1. conversion of H2O2 and Zn(OH)(TeH)(H2O)2 to H2O and Zn(OH)(OTeH)(H2O)2 in an aqueous medium, undissociated molecules at 1 mol/L in pure water, no explicit solvent: ωB97M-V/SMD//B3LYP-D4 (remark: checked against only a few measurements) reaction Gibbs energy ΔrG at 25 °C -185.2 kJ/mol, reaction electronic energy -201.5 kJ/mol
2. amorphous In-Zn oxide (In:Zn = 2:1), In atom (bonded to 6 O; 2.80 Å from the defect) at interstitial H (charge +1; as a hydroxyl; nearest metals Zn at 2.4 Å, In at 2.6 Å, In at 2.8 Å, In at 2.8 Å and In at 3.4 Å): LAK on r2SCAN geometries (remark: such values missed their lab check, which had only other elements; a learned potential made the glass; includes a lasting rearrangement of the glass) ¹¹⁵In quadrupole coupling C_Q (eQV_zz/h) -260 MHz
3. reaction Sc(cyclo[C(CH2)CHCHCHCH])(MeCp)2* → Sc(MeCp)2* + cyclo[C(CH2)CHCHCHCH]* on Al/Sc-terminated Al3Sc(111): optB88-vdW//rev-vdW-DF2 (remark: the same calculation in rev-vdW-DF2 missed its lab check; a bond is so stretched that an adsorbate may be little more than its pieces; an adsorbate's ring lies on the surface, and has nearly left its metal; the surface itself rearranges) activation energy (Ea) relative to the adsorbed reactant state 0.36 eV
4. Rh (Fm-3m), cleavage through a sheet of Sb on Rh sites in the (111) plane, 4.0 Sb per nm² or 1 per 4 primitive cells of the plane, neutral cell, cut between atomic planes 2.19 Å apart: r2SCAN+rVV10 on r2SCAN geometries (remark: not checked against measurements) change in rigid work of separation per Sb atom relative to the pure crystal -1.44 eV, ideal cleavage strength (rigid separation, estimated at the opening where the r2SCAN stress peaks) 30.5 GPa, estimated change in peak cohesive stress (σ_max − σ_max,pure)/σ_max,pure at the r2SCAN peak-traction opening -17.7 %
5. β-Si3N4(0001) with 6.0 F and 6.0 NH per nm², O atom (bonded to C and Al; accepting an H bond from N) of intact adsorbed AlMe2(OiPr), coverage 0.67 per nm²: r2SCAN ΔSCF on r2SCAN+rVV10 geometries (remark: not checked against measurements; at best metastable, as a reacted form is lower) O 1s CLS vs. the central O of C–O–Al in gaseous Me2AlOiPr -1.00 eV, initial-state part of the O 1s shift (relative to O bonded to C and Al in gaseous AlMe2(OiPr)) -0.10 eV, final-state (screening) part of the O 1s shift (relative to O bonded to C and Al in gaseous AlMe2(OiPr)) -0.90 eV
6. monoclinic HfO2(-111) with a hydroxylated surface of 2.3 μ1-OH and 2.3 bridging OH per nm², in which 3.1 OH per nm² were replaced by Cl, recoil ejection of HfCl from the surface, kick along the outward normal to the group HfCl as a whole with ligands that it shared with its neighbours, which has 6 Hf-O, 1 Hf-Cl and 1 Cl-Hf bonds to the surface and whose Hf lies 2.51 Å below the highest atom, 1.31 nm² cell at 0 K, one trajectory after a recoil of 24.47 eV: r2SCAN molecular dynamics polar emission angle of HfCl2O2 on clearing the surface 7 °, in-plane COM kinetic energy of the outgoing HfCl2O2 as it escapes the surface 0.06 eV, kinetic part of the HfCl2O2 rovibrational energy at escape 1.28 eV, Ek(slab) when the HfCl2O2 gets clear of the surface 2.81 eV, largest substrate-atom displacement u_max at the instant the emitted HfCl2O2 gets clear 1.55 Å
7. outward diffusion of S at the Sc-terminated ScSi(010) surface, axes c < a < b, 1.7 S atoms/nm², from its most stable site up to 2.15 Å deep to that on the surface: r2SCAN+rVV10 on rescaled rev-vdW-DF2 geometries (remark: not checked against measurements; run without spin, though it may be magnetic; metastable, as a structure with a displaced host atom lies over 1 eV lower; a whole plane shifted sideways, so it may depend on the slab's size; a lower route may have been missed; the saddle leads to a state with a displaced host atom; not the effective barrier, as the route passes a lower minimum that would trap the atom) energy of the saddle point relative to the starting site, without zero-point energy 0.02 eV
8. uncovered, distorted (100) face of TaN in its cubic phase, Zr atom (bonded to 4 Cl, and to N and 2 Ta of the surface) of intact adsorbed ZrCl4, coverage 0.65 per nm²: r2SCAN on r2SCAN+rVV10 geometries (remark: the thin slab distorts; the surface is metastable, as it has a lower form) Bader charge on Zr in the ground state 1.81 e, Bader charge of Zr with the core hole (hole charge included) 1.45 e, increase in the adsorbate's Bader electron population with the core hole (an overestimate of the charge transfer) 1.26
9. reaction Ru(cymene)(tmm)* → Ru(cymene)* + tmm* on Ru(0001) precovered with 7.5 CO per nm², 1.59 nm² cell, cymene: p-cymene, tmm: trimethylenemethane: harmonic transition-state theory on optB88-vdW//rev-vdW-DF2 (remark: the same calculation in rev-vdW-DF2 missed its lab check on clean surfaces' barriers; the path may rise further; only an estimate, as no saddle converged; may be too fast, as any rise to the separated fragments isn't counted) lg(k_fwd/s⁻¹) at 200 °C 0.6, lg(k_fwd/s⁻¹) at 300 °C 2.6, lg(k_fwd/s⁻¹) at 400 °C 4.0
10. the reaction cyclo[CH2CH2CH2CH2CHCH]* → cyclo[CH2CH2CH2CHCHCH]* + H* on Mo/Si-terminated tetragonal MoSi2(110): r2SCAN+rVV10//rev-vdW-DF2 (remark: not checked against measurements) reaction energy for separately adsorbed reactants and products 0.49 eV
11. F-43m GaP host with magnesium incorporated at 3.12% of the gallium lattice positions (7.7×10²⁰ cm⁻³), periodic array of neutral dopants, at the undoped r2SCAN lattice, no spin-orbit coupling: TASK on r2SCAN geometries (remark: not checked against measurements) free-hole count per dopant 1
12. aqueous-phase rupture of the Si–O linkage by H3PO4 in hafnium silicate modeled as the cluster SiF3-OHf(OH)3, 3 further explicit waters, etchant at 1 mol/L, associative path: LC-ωPBE-D3(BJ)/SMD//B3LYP-D4 (remark: this method missed its lab check; the change with temperature is unreliable; the metal has fewer neighbors than in many solids, so may react far more easily than its film; the metal may hold too few waters; forms with a further bridge, which can be much lower, were left out) log10 of the reaction rate per bond in 1/s from the Eyring equation at 80 °C with 1 M etchant 4.0, log10 of the reaction rate per bond in 1/s from the Eyring equation at 160 °C with 1 M etchant 5.9
13. gaseous CuCp(N2), name: (cyclopentadienyl)(dinitrogen)copper: CCSD(T)//ωB97X-D3(BJ) (remark: not checked against measurements; the ion is at best metastable) adiabatic electron affinity Eea -0.39 eV, anion VDE 0.57 eV
14. bare β-Ga2O3(010), Cl atom (bonded to O of the surface) of reacted Cl2 (split into Cl (on O) and Cl (on Ga)), coverage 0.73 per nm²: PBEsol ΔSCF on r2SCAN+rVV10 geometries (remark: not checked against measurements; the surface is metastable, as it has a lower form; other products may be lower; less sure, as electrons probably drifted into a level that the hole pulls down) Cl 2p3/2 binding energy shift relative to Cl bonded to Cl in gas-phase Cl2 -0.79 eV
15. the reaction Ni(dmap)2(g) + 2 Al(C2H5)3(g) → Ni(s) + 2 Al(C2H5)2(dmap)(g) + 2 C2H4(g) + H2(g), dmap: 1-dimethylamino-2-propoxide: ωB97M(2) with measured sublimation enthalpies (remark: the same calculation in ωB97M-V missed its lab check) ΔH_298K for the reaction -1.89 eV
16. three-coordinated Si defect (2 × Si, 1 × O neighbors) near the interface of Si(001) with HfO2, 0.6 Å into the Si from interface 2, the lower (001) face of Si against HfO2, total charge 0, reaction: Si• + H2O → Si-OH + H: HISS (remark: one path at one site in one model; the released atom ends up bonded, not free; an end point may not be fully relaxed; more than one step, with one saddle converged; not checked against measurements) reverse barrier 1.51 eV
17. zinc telluride (F-43m, #216): r2SCAN net Bader charge of Te on the site with 4 Zn nearest neighbors -0.59 e, net Bader charge of Zn on the site with 4 Te nearest neighbors 0.59 e
18. solution-phase oxidation of the Ge-Ge linkage of Ge(GeH3)2(OH)-GeH3 (a molecular cluster representing germanium) by H2O2 together with HF in water, 3 further explicit waters, etchant at 1 mol/L, its parts already together, an alternative to the lowest path found, one-step oxidation: ωB97M-V/SMD//B3LYP-D4 (remark: this method missed its lab check; probably too high, as this functional overestimates saddles with a long O-O bond; ωB97M-V's barriers for Ge and SiGe are far above those from measured etch rates) activation free energy at 25 °C (largest rise from the reactants or any earlier minimum) 146.6 kJ/mol
19. organosilicate glass (SiCOH) with one methyl group to each Si (modelled as Si22C22O33H66), reaction Si-CH3 + H2S → Si-SH + CH4 of one molecule with one Si-CH3 bond, at one 1.85 Å bond picked for a low product, with the attacked Si bonded to 2 O and 2 C, and the leaving C to 3 H and 1 Si at angles of 111°, 111° and 112° to the bond, in the product: r2SCAN+rVV10 (remark: the glass is a bond-switching model) distance between the attacked Si and the S of the molecule 2.15 Å
20. substitution of C2H4O2 for H2O in aqueous [TiO(C2H4O2)(H2O)4]²⁺ to form [TiO(C2H4O2)2(H2O)3]²⁺, ligand, in any protonation state: acetate: ωB97M-V/C-PCM//B3LYP-D4 with no outer waters (remark: not checked against measurements, and ωB97M-V/SMD's mean absolute error on binding constants is 9.3 log units) log Keq at 25 °C -3.9
21. the aqueous cleavage of the Si-Br bond of Si(SiH3)3-Br (a cluster model of silicon after a halogen's etch) by OH⁻, 2 further explicit waters, etchant at 1 mol/L, direct path with no adduct: LC-ωPBE-D3(BJ)/SMD//B3LYP-D4 (remark: this method missed its lab check) relative Gibbs energy of the pre-reactive complex (25 °C, separated reactants as zero) 33.4 kJ/mol, Gibbs free energy change from the separated reactants to the product complex at 25 °C -88.3 kJ/mol
22. the gas-phase dissociative ionization e⁻ + GeCl2(NHMe2) → GeCl2⁺ + HNMe2 + 2 e⁻: CCSD(T)//ωB97X-D3(BJ) (remark: not checked against measurements) thermochemical onset at 0 K 11.36 eV
23. gaseous Ru(C6H6)(cod), name: (benzene)(1,5-cyclooctadiene)ruthenium: G0W0@ωB97X-D3(BJ)//ωB97X-D3(BJ) (remark: not checked against measurements) negative of the energy of occupied level 25 relative to vacuum, counted from the highest, degenerate levels grouped 20.6 eV, negative of the energy of occupied level 26 relative to vacuum, counted from the highest, degenerate levels grouped 21.2 eV, negative of the energy of occupied level 27 relative to vacuum, counted from the highest, degenerate levels grouped 23.2 eV, negative of the energy of occupied level 28 relative to vacuum, counted from the highest, degenerate levels grouped 23.7 eV, negative of the energy of occupied level 29 relative to vacuum, counted from the highest, degenerate levels grouped 24.1 eV, negative of the energy of occupied level 30 relative to vacuum, counted from the highest, degenerate levels grouped 25.1 eV
24. P on Si's site with added H near the interface of HfO2/SiO2 on Si(001), 3.1 Å into the Si from interface 1, the upper (001) face of Si against SiO2: TASK (remark: one site in one model; one charge is only metastable; the passivant doesn't stay bonded at the defect; the same calculation in HSE06 missed its lab check) ε(+2/+1) − E_VBM, Si -0.07 eV, ε(+2/0) − E_VBM, Si -0.11 eV, ε(+1/0) − E_VBM, Si -0.15 eV
25. Si–Ge oxidation reaction between HO2⁻ and the Si(GeH3)(OH)2–GeH3 molecular cluster model of SiGe in aqueous solution, 2 further explicit waters, etchant at 1 mol/L, multistep oxidation: ωB97M-V/SMD//B3LYP-D4 (remark: this method missed its lab check) Eel(reactant complex) − Eel(separated reactants) -79.5 kJ/mol, adduct-intermediate electronic energy measured from the reactants at infinite separation -80.4 kJ/mol, SCF energy of TS2 relative to the separated reactants, Ge-O bond making, Si-Ge and O-O bond rupture with H transfer -53.5 kJ/mol, electronic energy change from the isolated reactants to the product complex -542.2 kJ/mol
26. iridium oxide (P42/mnm, #136), I diffusing interstitially: RPBE on rescaled r2SCAN geometries (remark: not checked against measurements; the small cell strains the interstitial, raising its energy; in at least one functional the barrier is too small to resolve; reaching this path from the most stable site may cost more) diffusion barrier along [001] without ZPE correction 0.38 eV, migration energy Em along [001] including r2SCAN ZPE 0.37 eV
27. a bilayer of SnSSe (S-Sn-Se from the bottom) on SnS2 in AbC AcB stacking, sites lettered from the bottom, anions in capitals, strained to a common lattice: LDA (remark: not checked against measurements) interlayer spacing d (between the facing atomic planes) 2.746 Å, potential step (top vacuum minus bottom vacuum) 328.8 mV, interlayer shear mode of rigid layers 21.9 cm⁻¹, interlayer breathing frequency ωLB in the rigid-layer model 32.6 cm⁻¹
28. Mn in place of Ti paired with a vacancy of O at the head-to-tail 90° domain wall on (101) in tetragonal PbTiO3, charge 0, defect at (0.5, 0.5, 0.5) and (0.5, 0.5, 1) of the non-polar parent's cell, one defect per 89 Å² of wall: PBEsol on r2SCAN+rVV10 geometries (remark: not checked against measurements) Eb to the domain wall (positive if attractive) 0.079 eV, energy difference between the two domains (absolute value) 0.647 eV
29. pristine tungsten (110) substrate, C atom (in C11H10Co2O5; bonded to O and Co, and to 3 W of the surface; one of 3 alike) of the adsorbed product of the step CCTBA → CO* + C11H10Co2O5* (CCTBA dissociates at its Co-C bond), coverage 0.88 per nm²: PBEsol ΔSCF on r2SCAN+rVV10 geometries (remark: not checked against measurements; the product may have lower forms) core-level C 1s binding-energy shift (relative to C bonded to O and Co in gaseous CCTBA, a mean over 6 such atoms, after adding the adsorbate-free surface's work function) -3.31 eV
30. HfZrO4 (Pc), Y on Hf's site, polar orthorhombic phase, Hf and Zr in alternate (001) planes, charge 0, spin 1/2, about C1 symmetry, nucleus: Hf with 7 O at 2.09 to 2.21 Å, 2.13 Å from the atom with the most spin: PBEsol on HSE06 geometries (remark: a lower, rearranged state exists; the defect's images may have set the spin's place) ∫(ρ↑ − ρ↓) dV over the atom's Voronoi cell -0.007 electrons
31. one Co adatom at the A step of Ir(111), the step with a square microfacet: transition-state theory on PBEsol with r2SCAN+rVV10's prefactor (remark: the same calculation in r2SCAN+rVV10 missed its lab check on barriers) rate constant k(25 °C) per path for descent of the step by hopping 58000 s⁻¹, rate constant k(100 °C) per path for descent of the step by hopping 2e+06 s⁻¹, rate constant k(250 °C) per path for descent of the step by hopping 1.1e+08 s⁻¹, rate constant k(400 °C) per path for descent of the step by hopping 1e+09 s⁻¹
32. product complex for the gas-phase ligand-exchange reaction CoCl2 + Zn(C2H5)2 → Co(C2H5)Cl + Zn(C2H5)Cl, quartet: ωB97X-D3(BJ) S_rel (298 K, 1 bar, separated reactants as zero) -139.0 J/(mol K), additional inter-reactant Cl–Zn bond distance 2.33 Å, Cl-Zn Mayer bond order (extra bond between the reactants) 0.52, Hirshfeld charge of the first reactant fragment -0.08 e, sum of atomic spin populations over the first reactant 2.81